formula, symmetry, theory, C_abs/V of a small sphere in water (400–700 nm) [μm²/μm³], C_abs/V of a small sphere in water (700–1350 nm) [μm²/μm³]
HfSc₂B₆, P6/mmm, r²SCAN, 10, 16
Mn₂EuO₃, P3̄m1, r2SCAN+U, 6.5, 8.1
AlTi₂B₆, P6/mmm, r²SCAN, 14, 4.8
Ge3As2Te6, R3m, r2SCAN+rVV10, 7.5, 1.8
GaFe₂Ba₃O₉, P3̄m1, r2SCAN+U, 19, 16
Eu₂NaSe₃, Immm, r2SCAN+rVV10, 4.0, 1.5
ScY₅Se₆, C2/m, r²SCAN, 53, 5.6
AuNi₄Mn, F4̄3m, r²SCAN, 17, 4.7
SrIrZn3, P4/nmm, r²SCAN, 20, 5.9
SnZr₂Th, Cmcm, r²SCAN, 14, 4.6
CoY₂B₁₀, Pbam, r²SCAN, 12, 7.7
Ir₄HfSc₃, I4/mmm, r²SCAN, 19, 5.7
Ag₅Mg₇Y, Imm2, r²SCAN, 24, 2.5
ZrAsH, P-6m2, r²SCAN, 7.8, 1.8
GaPtMnCr, F4̄3m, r²SCAN, 13, 9.0
Cu₂Ni₃La, P6/mmm, r²SCAN, 17, 3.9
Ba7Ru4O15Br2, R-3m, r²SCAN, 3.9, 4.8
Mo₃V₈, C2/m, r²SCAN, 10, 4.2
La₄As₃Se, I4/mmm, r2SCAN+rVV10, 9.8, 6.5
TaHf₂N₄, Fd3̄m, r²SCAN, 7.4, 25
InRhAg₂, P4/mmm, r²SCAN, 16, 6.0
Zn₃RuMg₂, R3̄m, r²SCAN, 12, 6.1
In₂Mg₂Ca₂Sr, R3̄m, r²SCAN, 20, 3.6
AuPdY₂, P4/mmm, r²SCAN, 33, 7.7